Ag₂TcFCl₅ (space group I4mm) by WC -> density of states within about 0.2 eV of the Fermi energy 0.923 states/eV per atom